Calculated properties

When cubic elemental lead (space group Fm-3m, #225) (resistance: 4, gap: 0.97) is calculated with scqubits, the limiting temperature of the qubit is 0.68 K and the common logarithm of the relaxation time in μs that quasiparticles allow at 0.5 K is 4.7.

We ran r²SCAN, between its own band edges on an O_N center in zinc-blende aluminium nitride and found that its defect donor level below the conduction band minimum (r2SCAN only) is 0.08 eV, its r2SCAN-only acceptor charge transition level above the valence band edge is 3.93 eV and its r2SCAN-only deepest defect level, measured from the nearer band edge is 0.08 eV.

We ran r²SCAN on cubic In3GaP4 (space group P-43m, #215) (gap: name G₀W₀ from r²SCAN gap 1.637 direct_gap 1.637, wavelength: 589) and found that its optical absorption coefficient α at 589 nm is 4.01 per μm and its computed Kane energy at the minimum direct band gap is 12.88 eV.

When rhombohedral CsGeBr3 (space group R3m) is calculated with r²SCAN, the magnetization M is 0.0 μB per atom.